First-principles data

monoclinic ordered W0.75Mo0.25Se0.75S0.75Te0.5 (#6) by PW91 (remark: doubtful: it includes the strain energy of another functional's geometry) -> energy of mixing ΔE_mix (reference states: W3MoS6Te2 and W3MoSe6Te2, both in space group Pm) 14.38 meV per atom